[r2SCAN on HSE06 geometries] monoclinic ZrO2 [P2_1/c, no. 14], vacancy–strontium defect pair (V_O–Sr_Zr), charge +1, spin 1/2, on the O site with 3 Zr at a mean 2.09 Å, about C1 symmetry, nucleus: O with 3 Zr at 2.04 to 2.11 Å, 2.7 Å from the atom with the most spin (remark: this charge is never the stable one): ¹⁷O quadrupole coupling constant = -0.67 MHz, Voronoi spin population of the atom = 0.025 electrons
[HSE06 on r2SCAN geometries] In2O3 in the amorphous state, In atom (bonded to 6 O at 2.12 to 2.42 Å), undefected host, quenched structure no. 6 (remark: such values missed their lab check, which had only other elements; a learned potential made the glass): quadrupole coupling constant C_Q of ¹¹⁵In = 162 MHz
[r2SCAN+rVV10] single Pt adatom on 1L-MoSe2, unreacted with the surface (remark: this method missed its lab check): single-atom adsorption strength relative to the gas-phase atom (higher = more strongly bound) = 2.97 eV
[r2SCAN with a full core hole] amorphous In-Ga-O with In:Ga = 1:2, O atom (of those within 4 Å) whose 1s level changes most at an O vacancy (charge 0) (remark: such values missed their lab check; a learned potential made the glass; some sites may ionize in a larger cell; some sites include a lasting rearrangement of the glass): mean of 33 site-resolved O K-edge NEXAFS onsets (threshold of 0.25 Mb, spectra broadened by 1 eV and calibrated to the experimental peak of ZnO) = 531.94 eV, minimum O K-edge absorption onset over 33 sites (cross-section threshold 0.25 Mb, 1 eV broadening, calibrated to the measured ZnO peak) = 530.20 eV, photon energy at which the O K-edge absorption cross-section rises to 0.25 Mb (highest of 33 sites, 1 eV broadening, calibrated on the experimental ZnO peak) = 532.85 eV, standard deviation (1σ) of the O K-edge absorption onset over 33 sites = 0.60 eV, 4-site average of the K-shell photoabsorption threshold E_th of O in 3-fold Ga coordination (0.25 Mb crossing, 1 eV smearing, calibrated to the experimental ZnO peak position) = 532.65 eV, average O K-edge NEXAFS onset energy (9 sites each bonded to 2 In and 1 Ga, 0.25 Mb cross-section criterion, 1 eV broadening, aligned using the experimental ZnO peak) = 531.60 eV
[HSE] La,Sc-codoped polar orthorhombic (Pca2_1) ZrO2 with La on 3.12% and Sc on 3.12% of the cation sites and compensating vacancies on 1.56% of the O sites, σ = 0, single SQS configuration, Zr30LaScO63 (remark: not checked against measurements): Hill-averaged bulk modulus = 198 GPa, shear modulus G (VRH) = 101 GPa
[PBEsol ΔSCF on r2SCAN+rVV10 geometries] clean (010) surface of β-Ga2O3, surface Ga atom (bonded to 5 O; 1.7 Å below the adsorbate-free surface's top heavy atom) beside intact adsorbed HfCl4, coverage = 0.73/nm2 (remark: its lab check passed, but had no case like this; the surface is metastable, as it has a lower form; its calibration, in a metal, may not carry over; at best metastable, as a reacted form is lower; a bond of the surface opens): Ga 2p3/2 BE (vs. E_vac of the adsorbate-free surface, one-point calibration to experiment) = 1123.26 eV
[r²SCAN] wurtzite AlN [P6_3mc, no. 186], silicon–magnesium defect pair (Si_Al–Mg_Al), charge +1, C1 symmetry, atom: the defect's Si, with 4 N as neighbours: maximum eigenvalue of the atom's 3×3 on-site Hessian block (all other atoms frozen) = 34.9 eV/Å², second-largest eigenvalue of the single-atom Hessian (all other atoms frozen) = 30.9 eV/Å², minimum principal value of the onsite force-constant tensor Φ_ii (all other atoms clamped) = 29.1 eV/Å²
[r²SCAN] ZnGaInO4 [P2/m, no. 10], nitrogen–lithium defect pair (N_O–Li_Zn), ordered cations, at the O site with nearest neighbours 2 Ga + 2 Zn (d_avg = 2.03 Å), spin moment 1 μB in the +1 charge state and 0 μB in the 0 charge state (remark: one charge is never the lowest (negative U); the spin is unsure; from an extrapolated curve; such values missed their lab check): E(q = +1, R_eq of q = 0) − E(q = +1, R_eq of q = +1) = 0.95 eV, Huang–Rhys factor in charge state +1, starting from the geometry of charge state 0 = 26
[rev-vdW-DF2] reaction Ru(CH3)Cp(CO)2* → Ru(CH3)(CO)2* + (Cp)* on Ru(0001) precovered with 10.1 O per nm², simulation cell of 1.59 nm² in the surface plane (remark: this method missed its lab check on clean surfaces' barriers; DFT didn't follow the whole path): activation energy from the adsorbed reactant = 2.23 eV, transition-state energy relative to the gas-phase reactant = 0.99 eV
[PBEsol on r2SCAN geometries] β-Si3N4 (0001) face with 6.0 NH2/nm² plus 6.0 NH/nm², after 4.0/nm² of the NH2 were swapped for F, one impact of a neutral 25 eV Ar atom, incident along the normal, aimed at a point 0.1 Å from the highest Si atom, on a line that passes 0.54 Å from H 0.8 Å above the top and 0.95 Å from N at the top, slab at 0 K, at the moment of the greatest force on the projectile (remark: not checked against measurements; one trajectory, not a mean): PE vs. resting slab + distant projectile = 13.92 eV
[r2SCAN+rVV10 on rescaled r2SCAN geometries] Ti2CN [I4_1/amd, no. 141], interstitial oxygen atom, kick-out configuration with O on the N site, in equilibrium with 1 bar O2, provided no compound precipitates (remark: not checked against measurements; the lowest interstitial has a host atom off its site, which may take a high barrier to reach; in the undisturbed crystal it would dissolve less, bind to vacancies much more strongly and perhaps move faster): log10 of the equilibrium concentration of dissolved O in atoms per host atom at 100 °C = -13.5, log10 of the equilibrium concentration of dissolved O in atoms per host atom at 400 °C = -9.4, log10 of the equilibrium concentration of dissolved O in atoms per host atom at 800 °C = -7.4
[r2SCAN+rVV10] Si(111), with one H on each top Si atom, etch step (*Si)SiBr3 + HBr(g) → *SiH + SiBr4(g) (HBr breaking the last Si-Si back bond; once the site has reacted with 2 HBr), 1.15 nm² cell: zero-point contribution to the activation barrier measured from the adsorbed reactant = -0.06 eV, ZPE correction to the transition-state energy relative to the separated reactants = -0.03 eV, ΔZPE_ads (before reaction) = 0.03 eV
[B3LYP-D4/C-PCM] the intermediate in the aqueous cleavage of the Sc-O bond of ScCl2(H2O)-OSc(OH)2(H2O) (a cluster model of Sc2O3) by F⁻, 3 further explicit waters, etchant at 1 mol/L, a path on which the metal first binds the new group; at this point: with the bond whole and a new group other than water on the metal: Sc–O_LG distance (LG: leaving group) = 2.078 angstrom, Sc-F bond length (entering group) = 1.942 angstrom, angle between the newly formed bond and the leaving-group bond = 96 degrees
[r²SCAN] zinc-blende GaP [F-43m], vacancy of P, net spin 0 μB at charge +3 and 1 μB at charge +2 (remark: one charge is never the lowest (negative U); one charge would lose its carrier to a band): mass-weighted lattice relaxation ΔQ between the +3 and +2 charge states = 4.28 amu^½ Å, largest atom displacement on changing charge state, +3/+2 = 0.26 angstrom
[r²SCAN] amorphous In-Zn oxide (In:Zn = 1:3), Zn atom (bonded to 4 O; 2.08 Å from the defect) at an O vacancy with one H 3.5 Å away (charge -1; as H on metal; the missing O was bonded to 1 In and 3 Zn; the metals nearest to the vacant site are Zn at 1.5 Å, Zn at 2.0 Å, Zn at 2.1 Å, In at 2.1 Å and In at 3.5 Å) (remark: such values missed their lab check; a learned potential made the glass; it may ionize in a larger cell; metals trap two of the electrons, and in HSE06 such forms are almost never as stable as charge +1; the sign means little, as η is near 1): electric quadrupole interaction constant C_Q(⁶⁷Zn) = -29.6 MHz, η (EFG) = 0.91
[r²SCAN] phosphorus in place of an tantalum atom in amorphous TaB2, arithmetic mean over sites (remark: not checked against measurements; a learned potential made the glass): energy of substitution with P and Ta chemical potentials taken from the bulk elements = 3.33 eV
[HSE] oxygen vacancy with an added fluorine atom near the interface of Al2O3 deposited on Al0.25Ga0.75N(0001), 1.1 Å deep in a-Al2O3 on N-face Al0.25Ga0.75N (000-1), interface 2 (remark: one site in one model): net magnetic moment (spin only) in charge state +1 = 0.00 μ_B, F–Al bond length, the shortest bond of the F atom, in charge state +1 = 1.767 angstrom, net atomic charge on the F atom from IAO population analysis, charge state +1 = -0.47 e
[HSE] monoclinic HfO2 [P21/c], Si on Hf's site next to a vacancy of O, on the O site with 3 Hf neighbours at a mean 2.08 Å, net spin 0 μB at charge -2 and 1 μB at charge -3, in a metastable form at charge -2 (remark: it has rearranged away from the named sites; one charge is never the lowest (negative U); such barriers missed their lab check, and real ones can be far lower): classical electron-capture energy barrier from the crossing of the configuration-coordinate curves, initial charge -2 = 0.17 eV
[LAK + defect scattering theory] WSi2 [I4/mmm, no. 139], off-center C on W's site (remark: not checked against measurements; only the initial slope, as a whole at.% may add far less; may not be converged with the cell's size): Tr(Δρ_0)/(3c) (c → 0) = 153 μΩ cm per at.%
[r2SCAN+rVV10] α-quartz SiO2(0001) with a geminal silanol density of 9.7 nm⁻², band of the O-H stretch of hydrogen-bonded OH bonded to Si (the lower in wavenumber of 2 such; 4 modes per cell) at the reacting site before the step O-H* + HfCl4 → O-HfCl3* + HCl, lateral cell size 1.4 nm² (remark: such values missed their lab check in r2SCAN+rVV10): ω_harm (intensity-weighted mean) = 3419 cm^-1, harmonic frequency of the deuterated isotopologue (D replacing H) = 2496 cm^-1
[HSE] AlIn3As4 [P-43m, no. 215], silver-for-aluminum substitution, chemically ordered alloy: PL FWHM (300 K, electron capture, initial charge -1) = 0.21 eV
[HSE06 on r2SCAN geometries] amorphous phase of In-Ga-Zn-O with 1:1:2 cation stoichiometry, O atom (bonded to 3 In and 1 Ga; to 3 In and 1 Zn without the defect; 3.61 Å from the defect) at an O vacancy holding one H (charge -1; as H on metal; the missing O was bonded to 1 In, 1 Ga and 2 Zn; nearest metals In at 1.7 Å, Zn at 2.1 Å, Zn at 2.2 Å, Ga at 2.6 Å and Ga at 3.5 Å) (remark: such values missed their lab check; a learned potential made the glass; metals trap two of the electrons, and in HSE06 such forms are almost never as stable as charge +1): oxygen-17 quadrupolar coupling C_Q = 2.90 MHz
[r2SCAN molecular dynamics] WS2, recoiling S atom, 2H polytype, 3 W bonds, 150-atom cell, 0 K, lattice relaxed with r2SCAN+rVV10, recoil direction [0.7 0.3 -1 0.48], 31° from a bond, straight path passing 0.8 Å from the S atom 4.4 Å ahead, single trajectory, initial kinetic energy 56.3 eV: elapsed time t at peak PE = 83.1 fs, displacement of the primary knock-on atom from its lattice site at maximum potential energy = 6.47 angstrom, d_min(S–S) reached in the cell = 1.60 angstrom, S–W distance of closest approach in the simulation cell = 1.50 angstrom, d_min(W–W) reached in the cell = 2.24 angstrom
[HSE06-D3(BJ)//r2SCAN+rVV10] bare In0.5Ga0.5As(110), etch step *AsH + HF(g) → F (on 1 Ga) + *AsH-H (HF splitting its H-F bond; once the site has reacted with 1 HF), 1.46 nm² cell (remark: its k-points omit Γ, so the gap may be too wide; the alloy is an ordered stand-in): computed E_g of the thin slab before reaction, surface states included = 2.01 eV, vacuum-referenced highest occupied eigenvalue of the slab prior to the step = -5.75 eV, E_LUMO (slab, before reaction, vs. vacuum) = -3.74 eV, computed energy gap E_g of the thin slab with its surface states after reaction, before product desorption = 2.01 eV
[RPBE//rev-vdW-DF2] SiH3Cl adsorbed on Si-terminated C54-TiSi2(111) precovered with 3.7 N(CH3)2 per nm², 1.36 nm² cell (remark: the same calculation in rev-vdW-DF2 missed its lab check on clean surfaces; an adsorbed state may be short-lived; it may split as it lands): adsorption energy, with more negative values meaning stronger binding = 0.18 eV
[r2SCAN+rVV10//rev-vdW-DF2] reaction Hf(HN(CH3)2)(N(CH3)2)2Cp(NH)* → Hf(N(CH3)2)2Cp(NH)* + HN(CH3)2* on Hf/N-terminated HfN(100) (remark: the same calculation in rev-vdW-DF2 missed its lab check; the barrier may be far too high, as the path may not begin at the reactant's lowest pose; no saddle, as the path falls straight to the products): peak energy of the proposed reaction pathway with respect to the adsorbed reactant = 0.81 eV
[optB88-vdW//rev-vdW-DF2] SiFI2(ads) on Mo5Si3(110) with Si termination (remark: the same calculation in rev-vdW-DF2 missed its lab check): formation energy w.r.t. HF(g) + SiH4(g) + HI(g) + H2(g) = -4.12 eV
[r²SCAN] regular Si atom (as a self-trapping site) near the interface of HfO2/SiO2 on Si(001) (model 2), 1.6 Å into the amorphous SiO2 from interface 3, the second interface of SiO2 with HfO2, at a site bonded to 4 O, Fermi level at the VBM of Si (remark: one site in one model; not checked against measurements): ΔE_f for charge 0 relative to the neutral site as built = 0.00 eV
[LAK on r2SCAN geometries] amorphous In-Zn-O with In:Zn = 1:5, O atom (bonded to 4 Zn; 3.95 Å from the defect) at interstitial H (charge +1; as a hydroxyl; nearest metals Zn at 2.3 Å, Zn at 2.4 Å, Zn at 2.6 Å, Zn at 2.7 Å and Zn at 2.8 Å) (remark: such values missed their lab check; a learned potential made the glass; includes a lasting rearrangement of the glass): oxygen-17 quadrupolar coupling C_Q = -1.94 MHz
[r2SCAN+rVV10] one Cs atom on free-standing monolayer h-BN with a six-atom hole (one ring), at the relaxed adatom position (remark: this method missed its lab check): perpendicular distance from the mid-plane of the sheet = 1.35 angstrom
[r2SCAN+rVV10 with HSE06 band edges] rhombohedral Bi2Te3 [R-3m], K on Bi's site (remark: a further charge may be stable; this method missed its lab check): highest thermodynamically stable charge state = 0.00 e, lowest thermodynamically stable charge state = -2 e
[harmonic transition-state theory on r2SCAN+rVV10//rev-vdW-DF2] reaction Al(C2H5)(dmap)* → Al(dmap)* + C2H5* on Al/Cu-terminated θ-CuAl2(101), dmap: 1-dimethylamino-2-propoxide (remark: the same calculation in rev-vdW-DF2 missed its lab check on barriers): log10 of the forward rate constant in s⁻¹ at 200 °C = 1.5, log10 of the forward rate constant in s⁻¹ at 300 °C = 3.4, log10 of the forward rate constant in s⁻¹ at 400 °C = 4.7, log₁₀(k_−1/s⁻¹), reverse step, per site with θ = 1 for each reacting adsorbate, T = 300 °C = 3.6